Calculated properties

formula, symmetry, experiment, functional, remark, result
Bi₂FeGaO₆ (bismuth iron gallium oxide), "Pc, #7", -, r2SCAN+U, -, maximum local magnetic moment 3.90 μ_B; J_s 0.00 T; ferromagnetic stabilization energy relative to the lowest competing magnetic order -153.3 meV per magnetic atom
NaCaBiN₂ (sodium calcium bismuth nitride), "Pmmm, #47", -, DFT (r2SCAN), the magnetic order is undecided, maximum local magnetic moment 0.08 μ_B; J_s 0.05 T; absolute spin polarisation at the Fermi level 66 %
W₆O₁₅N, "Pmma, #51", -, DFT (r2SCAN), the magnetic order is undecided, maximum local magnetic moment 0.06 μ_B; J_s 0.02 T; absolute spin polarisation at the Fermi level 42 %; ferromagnetic stabilization energy relative to the lowest competing magnetic order 1 meV per magnetic atom
CoFe3Al8N12, P3m1, -, DFT (r2SCAN), -, maximum local magnetic moment 3.18 μ_B; J_s 0.00 T; absolute spin polarisation at the Fermi level 0.00 %; ferromagnetic stabilization energy relative to the lowest competing magnetic order -267 meV per magnetic atom
MnCoZn2, I4/mmm, -, DFT (r2SCAN), -, maximum local magnetic moment 3.61 μ_B; absolute spin polarisation at the Fermi level 10 %
Fe2Ga3N5, C2, -, DFT (r2SCAN), -, maximum local magnetic moment 3.41 μ_B; J_s 0.00 T; ferromagnetic stabilization energy relative to the lowest competing magnetic order -449 meV per magnetic atom
VCoSb, F-43m, "saturation moment per atom = 0.06 μB (C1b, annealed at 850 C, weak itinerant ferromagnet, static magnetization)", DFT (r2SCAN), -, maximum local magnetic moment 1.56 μ_B; J_s 0.24 T; absolute spin polarisation at the Fermi level 100 %
Cu₂InMoO₄ (copper indium molybdenum oxide), "R-3m, #166", -, r2SCAN+U, -, maximum local magnetic moment 1.79 μ_B; J_s 0.00 T; ferromagnetic stabilization energy relative to the lowest competing magnetic order -22 meV per magnetic atom
Tl₂MgNiAl₁₄F₄₈, "R3m, #160", -, DFT (r2SCAN), the magnetic order is undecided, maximum local magnetic moment 1.74 μ_B; J_s 0.03 T; ferromagnetic stabilization energy relative to the lowest competing magnetic order 0.0 meV per magnetic atom
V₂Mn₅Co₂Al₃ intermetallic, "I-4m2, #119", -, DFT (r2SCAN), -, maximum local magnetic moment 3.45 μ_B; J_s 0.08 T; absolute spin polarisation at the Fermi level 60 %
TiPd5Hg2, Immm, -, DFT (r2SCAN), the magnetic order is undecided, maximum local magnetic moment 0.41 μ_B; J_s 0.03 T; absolute spin polarisation at the Fermi level 51 %; ferromagnetic stabilization energy relative to the lowest competing magnetic order 3 meV per magnetic atom
TiNb₃O₈ (titanium niobium oxide), "P-4m2, #115", -, DFT (r2SCAN), -, maximum local magnetic moment 0.54 μ_B; J_s 0.20 T; absolute spin polarisation at the Fermi level 82 %; ferromagnetic stabilization energy relative to the lowest competing magnetic order 7 meV per magnetic atom
NiF₂ (nickel fluoride), "Pbcn, #60", "NiF2 (tetragonal, P42/mnm): ordered moment = 2 μB (for Ni, 23 K)", hybrid DFT (HSE06), -, maximum local magnetic moment 1.76 μ_B; J_s 0.00 T; ferromagnetic stabilization energy relative to the lowest competing magnetic order -17 meV per magnetic atom
VNiAs (vanadium nickel arsenide), "Pnma, #62", -, DFT (r2SCAN), -, maximum local magnetic moment 1.80 μ_B; J_s 0.00 T; absolute spin polarisation at the Fermi level 0.00 %; ferromagnetic stabilization energy relative to the lowest competing magnetic order -71 meV per magnetic atom
CrVWO₆ (chromium vanadium tungsten oxide), "P4₂nm, #102", -, r2SCAN+U, -, maximum local magnetic moment 2.42 μ_B; J_s 0.00 T; ferromagnetic stabilization energy relative to the lowest competing magnetic order -6 meV per magnetic atom
Mg3GeN, Pm-3m, -, DFT (r2SCAN), the magnetic order is undecided, maximum local magnetic moment 0.11 μ_B; J_s 0.03 T; absolute spin polarisation at the Fermi level 22 %; ferromagnetic stabilization energy relative to the lowest competing magnetic order 3 meV per magnetic atom
Mg₃NbN₃F, "R3m, #160", -, DFT (r2SCAN), the magnetic order is undecided, maximum local magnetic moment 0.28 μ_B; J_s 0.00 T; absolute spin polarisation at the Fermi level 0.00 %; ferromagnetic stabilization energy relative to the lowest competing magnetic order -4 meV per magnetic atom
Mn₄FeAl₅Si₅ (manganese iron aluminum silicide), "I4mm, #107", -, DFT (r2SCAN), the magnetic order is undecided, maximum local magnetic moment 1.20 μ_B; J_s 0.06 T; absolute spin polarisation at the Fermi level 34 %; ferromagnetic stabilization energy relative to the lowest competing magnetic order 0.0 meV per magnetic atom
Cu₂Be₄SiO₈, "P4₂/mcm, #132", -, r2SCAN+U, -, maximum local magnetic moment 0.66 μ_B; J_s 0.00 T; ferromagnetic stabilization energy relative to the lowest competing magnetic order -3 meV per magnetic atom
Ba₂CdNbO₆ (barium cadmium niobium oxide), "Fm-3m, #225", -, DFT (r2SCAN), the magnetic order is undecided, maximum local magnetic moment 0.15 μ_B; J_s 0.08 T; absolute spin polarisation at the Fermi level 73 %; ferromagnetic stabilization energy relative to the lowest competing magnetic order 1 meV per magnetic atom
YBiFe₆(BO₃)₈, "P2, #3", -, r2SCAN+U, -, maximum local magnetic moment 4.04 μ_B; J_s 0.00 T; ferromagnetic stabilization energy relative to the lowest competing magnetic order -21 meV per magnetic atom
K₃Sr₂P (potassium strontium phosphide), "P4/nmm, #129", -, DFT (r2SCAN), -, maximum local magnetic moment 0.17 μ_B; J_s 0.00 T; absolute spin polarisation at the Fermi level 0.00 %; ferromagnetic stabilization energy relative to the lowest competing magnetic order -10 meV per magnetic atom
Ag₂NiSnO₄ (silver nickel tin oxide), "P2/m, #10", -, r2SCAN+U, -, maximum local magnetic moment 1.69 μ_B; J_s 0.00 T; ferromagnetic stabilization energy relative to the lowest competing magnetic order -5 meV per magnetic atom
FePd₄ intermetallic, "I4/m, #87", -, DFT (r2SCAN), -, maximum local magnetic moment 3.56 μ_B; J_s 0.74 T; absolute spin polarisation at the Fermi level 75 %; ferromagnetic stabilization energy relative to the lowest competing magnetic order 15 meV per magnetic atom